Simulation summary

* the reaction CH2C(CH2)CHO* + O* → CH2C(CH2)CO* + OH* on Ru(0001): rev-vdW-DF2 (remark: this method missed its lab check) E<sub>a</sub> relative to separately adsorbed reactants 1.57 eV
* the reaction H2O* + Cl* → HCl* + OH* on Mo(321): r2SCAN+rVV10//rev-vdW-DF2 (remark: the same calculation in rev-vdW-DF2 missed its lab check) E<sub>a</sub> relative to separately adsorbed reactants 1.10 eV